Within r2SCAN, tetragonal BaCu6As2 [P4/mmm, no. 123] is found to have an interband ε2 (0.5 eV) of 10, an interband ε2 (0.75 eV) of 10, an interband ε2 (1 eV) of 21, an interband ε2 (1.25 eV) of 20, an interband ε2 (1.5 eV) of 16 and an interband ε2 (2 eV) of 13. rhombohedral SrCa2LaAg4 [R-3m, no. 166] was studied in r2SCAN, where its resistivity times mean free path along worst axis equals 17.1 ×10⁻¹⁶ Ω m². Within r²SCAN+rVV10, tetragonal Rb3MgBr5 [I4/mcm, no. 140] is found to have an electron density of states mass of 0.35 m_e, an effective density of conduction states at 300 K of 5.2e+18 per cm³, a distance to the next conduction band of 1.73 eV, a hole mass of 3.4 m_e, a hole density of states mass of 2.9 m_e and an effective density of valence states at 300 K of 1.2e+20 per cm³. hexagonal Sc6PdSi2 [P-62m, no. 189] was studied in r2SCAN, where its permittivity at 633 nm (ε1) equals 2.9 and its permittivity at 633 nm (ε2) equals 11. trigonal FeTa2S4 [P-3m1, no. 164] was studied in HSE06, where its calculated band gap equals 0.0 eV. orthorhombic Sc3AuZn [Cmcm, no. 63] was studied in r2SCAN, where its electrons outside the atoms per formula unit equals 0.24. Within r2SCAN, Zr5Rh [P4/mmm] is found to have a width of hyperbolic range of 0.00 eV and a mean interband ε2 from 800 to 2500 nm of 53. Within r2SCAN, trigonal MgSc2S3 [P-3m1, no. 164] is found to have a formation energy of -2.0 eV per atom. monoclinic Hf2CuAl3 [Cm, no. 8] was studied in r2SCAN, where its nearest neighbours (Cu–Al) equals 2.43 Å, its nearest neighbours (Al–Al) equals 2.55 Å and its nearest neighbours (Hf–Al) equals 2.86 Å. Within r²SCAN+rVV10, monoclinic AuSn3P [P2_1/m, no. 11] is found to have a states at Fermi level with spin-orbit coupling of 0.29 per eV per atom. Zn2InAsO6 [C2/c] was studied in r2SCAN, where its shear modulus equals 58.4 GPa, its Young's modulus equals 156 GPa, its Poisson ratio equals 0.34, its density equals 6.12 g/cm³, its hydrostatic bulk modulus equals 156 GPa and its universal anisotropy index equals 1.6. Within r2SCAN, Tb2Fe17N3 [R-3m] is found to have a net moment without 4f moments of 44.35 μB per formula unit, a magnetisation without 4f moments of 1.88 T and a spin polarisation at Fermi level percent without 4f moments of 11. Within r²SCAN+U+rVV10, monoclinic Fe(BF4)2 [C2/m, no. 12] is found to have an elastic constant (C44) of 14.3 GPa, an elastic constant (C55) of 20.7 GPa, an elastic constant (C66) of 6.1 GPa, an elastic constant (C15) of -12.6 GPa, an elastic constant (C25) of -5.7 GPa and an elastic constant (C35) of -0.7 GPa. Within r2SCAN, tetragonal Sr2Pd4InAs3 [P-4m2, no. 115] is found to have a colour CIELAB (L*) of 79, a colour CIELAB (a*) of -6, a colour CIELAB (b*) of 32 and a colour CIELAB (C*) of 33. tetragonal ordered TiFeNiGa0.5Al0.5 [P-4m2, no. 115] was studied in r2SCAN, where its net magnetic moment equals 0.0 μB per atom. Within r2SCAN, orthorhombic BaIrAl4 [Pmma, no. 51] is found to have a field gradient Vzz (Ba) of -7.92 ×10²¹ V/m², a field gradient's asymmetry (Ba) of 0.64, a quadrupole coupling size (Ba) of 45.2 MHz and a highest NQR line (Ba) of 24.1 MHz.